{"compound": "reaction Co(CH3CH(CH2)CH3)(tmeda)Cl* → Co(tmeda)Cl* + CH3CH(CH2)CH3* on Al/Co-terminated CoAl(110)", "system": "tmeda: tetramethylethylenediamine", "method": "harmonic transition-state theory on optB88-vdW//rev-vdW-DF2", "remark": "the same calculation in rev-vdW-DF2 missed its lab check on barriers; a bond is so stretched that an adsorbate may be little more than its pieces; no saddle was found on the path; further bonds break past the saddle", "log10 of the forward rate constant in s⁻¹ at 200 °C": 11.9, "log10 of the forward rate constant in s⁻¹ at 300 °C": 12.1, "log10 of the forward rate constant in s⁻¹ at 400 °C": 12.3}
{"compound": "wurtzite AlN", "space_group": "P63mc", "system": "Hf on Al's site next to a vacancy of N, charge +1, spin 1/2, about Cs symmetry, nucleus: Al with 3 N at 1.86 to 1.89 Å, 2.98 Å from the atom with the most spin", "method": "HSE06 hybrid DFT", "remark": "the isotropic part lacks core polarization", "smallest-magnitude principal value of the ²⁷Al hyperfine tensor [MHz]": -26.2, "aluminum-27 A-tensor principal value ranked second by magnitude [MHz]": -28.2, "²⁷Al principal hyperfine constant A_ii (largest in magnitude) [MHz]": -33.8}